Calculated properties

Ag3NbS4 in P-43m by PET-MAD-S 1.6 (machine-learned potential) => lowest optical phonon frequency at Γ (imaginary shown as negative) 47.79 cm^-1
rhombohedral CdZn4S5 in R3m, No. 160 by PET-MAD-S 1.6 (machine-learned potential) => lowest optical phonon frequency at Γ (imaginary shown as negative) 36.06 cm^-1
B20 CoSi, (001) biaxial strain, ε = +1.2% by MACE-MPA-0 (machine-learned potential) => lowest optical phonon frequency at Γ (imaginary shown as negative) 163.2 cm^-1
TaSi4C5 in Cm by GFN1-xTB (tight binding) => lowest optical phonon frequency at Γ (imaginary shown as negative) 54.92 cm^-1
monoclinic MgSnZn2O4 in C2/m, No. 12 by SevenNet-l3i5 (machine-learned potential) => lowest optical phonon frequency at Γ (imaginary shown as negative) -71.23 cm^-1
trigonal Hg3S2Se in P3m1, No. 156, 4 GPa by LDA => lowest optical phonon frequency at Γ (imaginary shown as negative) 11.68 cm^-1
InSrH3 in Pm-3m by PET-OMat-S (machine-learned potential) => lowest optical phonon frequency at Γ (imaginary shown as negative) -310.9 cm^-1
Bi2OSBr2 in P-4m2 by MACE-MPA-0+D3(BJ) (machine-learned potential) => lowest optical phonon frequency at Γ (imaginary shown as negative) -92.66 cm^-1
tetragonal CrMoO6 in P4212, No. 90 by MACE-MPA-0 (machine-learned potential) => lowest optical phonon frequency at Γ (imaginary shown as negative) -353.1 cm^-1
In4P3As in R-3m by MACE-MPA-0 (machine-learned potential) => lowest optical phonon frequency at Γ (imaginary shown as negative) 54.20 cm^-1
trigonal TiSnS3Se in P3m1, No. 156, (0001) biaxial strain, ε = +0.8% by PBE+D3(BJ) => lowest optical phonon frequency at Γ (imaginary shown as negative) 31.40 cm^-1
monoclinic Ge3Si in C2/m, No. 12, (100) biaxial strain, ε = +1.6% by GGA-PBEsol => lowest optical phonon frequency at Γ (imaginary shown as negative) 82.41 cm^-1
rhombohedral Ga7N6As in R3m, No. 160 by GFN1-xTB (tight binding) => lowest optical phonon frequency at Γ (imaginary shown as negative) 29.49 cm^-1
orthorhombic TaW3 in Ama2, No. 40 by EAM (force field) => lowest optical phonon frequency at Γ (imaginary shown as negative) 89.49 cm^-1
Hg3STe2 in P3m1 by Stillinger-Weber (force field) => lowest optical phonon frequency at Γ (imaginary shown as negative) 32.86 cm^-1
BAlSb2 in P-4m2, -1.2% uniaxial strain along [110] by MACE-MPA-0 (machine-learned potential) => lowest optical phonon frequency at Γ (imaginary shown as negative) 80.78 cm^-1